Simulation summary

## sapphire (Al2O3), substitutional yttrium on the aluminum site adjacent to substitutional carbon on the aluminum site, charge +2, spin 1/2, about C1 symmetry, nucleus: Al with 6 O at 1.81 to 2.01 Å, 2.01 Å from the atom with the most spin
HSE06 results
remark: the isotropic part lacks core polarization
isotropic hyperfine parameter a for ²⁷Al: -11.4 MHz
²⁷Al anisotropic hyperfine constant b (A∥ = a + 2b): 0.79 MHz